Simulation summary

NH3(a) + O(a) → NH2(a) + OH(a) on tetragonal MoSi2(112) (Si-terminated) by harmonic transition-state theory on optB88-vdW//rev-vdW-DF2 (remark: the same calculation in rev-vdW-DF2 missed its lab check on barriers; the surface itself rearranges; the barrier may be too low, as DFT didn't follow the whole path; a lower minimum lies just before the saddle) => log10 of the forward rate constant in s⁻¹ (200 °C, per site at unit coverages) 10.8, log10 of the forward rate constant in s⁻¹ (300 °C, per site at unit coverages) 11.0, log10 of the forward rate constant in s⁻¹ (400 °C, per site at unit coverages) 11.1
neutral Nb atom interacting with a neutral Sb atom in vacuum, lowest-energy state found, ratio of the interatomic potential to the unscreened nuclear repulsion by scalar-relativistic r²SCAN (remark: not checked against measurements) => screening function (0.35 Å apart) 0.0961, screening function (0.4 Å apart) 0.0753, screening function (0.45 Å apart) 0.0606, screening function (0.5 Å apart) 0.0500, screening function (0.6 Å apart) 0.0346, screening function (0.7 Å apart) 0.0236
yttrium–titanium co-doped tetragonal HfO2 (P42/nmc), on 6.25% and 3.12% of cation sites respectively, with 1.56% of O sites vacant as compensation, relaxed lattice parameters and positions (zero stress), one Hf29Y2TiO63 SQS, no configurational averaging by HSE06 on r²SCAN+rVV10 geometries (remark: the same calculation in r2SCAN+rVV10 missed its lab check) => energy relative to the polar Pca21 phase 24.0 meV per formula unit
gaseous SiF(SH)⁺, doublet, cation of: fluoro(sulfanyl)silicon by ωB97X-D3(BJ) => zero-point energy 0.347 eV
Ta2Si [I4/mcm], carbon at an interstitial site by r2SCAN meta-GGA (remark: not checked against measurements) => formation energy relative to that of C's most stable site (extreme Ta-rich limit, where a native defect costs no energy) 2.80 eV, formation energy relative to that of C's most stable site (extreme Si-rich limit, where a native defect costs no energy) 0.00 eV, formation energy relative to that of C's most stable site (chemical potentials midway between their two extremes) 0.69 eV
gas-phase reaction TaF4(SMe) → TaF4 + SMe by r²SCAN-D4//PBE0-D3(BJ) (remark: not checked against measurements) => bond dissociation enthalpy at 298 K 315.2 kJ/mol
N at the (21-31) twin boundary in hcp Ru, most stable site, one solute atom per 0.93 nm² by r2SCAN meta-GGA => shortest N-Ru distance from the solute 1.94 Å, Bader charge of the N solute -1.00 e, Voronoi volume of the N solute 10.2 Å³
gallium dangling bond back-bonded to three nitrogen atoms near the interface of Si3N4 on polar GaN faces, 0.6 Å into the GaN from interface 1, the Ga face, (0001), of GaN against Si3N4, total charge +1, reaction: Ga-H + H on an anion → bare Ga + H2 by r2SCAN meta-GGA (remark: one path at one site in one model; only H's modes are counted; not checked against measurements) => zero-point correction to the forward barrier (with hydrogen) -0.154 eV, zero-point correction to the forward barrier (with deuterium) -0.109 eV, zero-point correction to the reverse barrier (with hydrogen) -0.063 eV, zero-point correction to the reverse barrier (with deuterium) -0.045 eV, zero-point correction to the reaction energy (with hydrogen) -0.091 eV, zero-point correction to the reaction energy (with deuterium) -0.064 eV
wurtzite GaN doped with 4.17% B on the cation sites, relaxed lattice parameters and positions (zero stress), one Ga46B2N48 SQS, no configurational averaging by HSE06 hybrid DFT (remark: not checked against measurements) => electromechanical coupling kt² 1.4 %
gaseous Zn(NH2)⁺, singlet, cation of: amidozinc by ωB97X-D3(BJ) => harmonic wavenumber (mode 1 of 6 in ascending order) 607 cm-1, harmonic wavenumber (mode 2 of 6 in ascending order) 761 cm-1, harmonic wavenumber (mode 3 of 6 in ascending order) 899 cm-1, harmonic wavenumber (mode 4 of 6 in ascending order) 1547 cm-1, harmonic wavenumber (mode 5 of 6 in ascending order) 3478 cm-1, harmonic wavenumber (mode 6 of 6 in ascending order) 3571 cm-1
gaseous IrO2F2, name: difluorodioxoiridium by ωB97M-V//ωB97X-D3(BJ) (remark: not checked against measurements; the double hybrid and the other functionals disagree; spin-contaminated) => anion vertical detachment energy 5.31 eV
Si(100)-(2×1), with one H on each dimer atom, band of the C-C stretch of CH bonded to two C and Hf (2 modes per cell) at the reacting site after the step Si-H* + HfCp(NMe2)3 → Si-Hf(C5H5)(NMe2)2* + HNMe2, 1.2 nm² cell by r²SCAN+rVV10 (remark: not checked against measurements; this method's intensities are noisy on Si and Ge, and weak ones by twofold or more; the product may have lower forms) => infrared intensity (per cell, field normal to the surface) 0.3 km/mol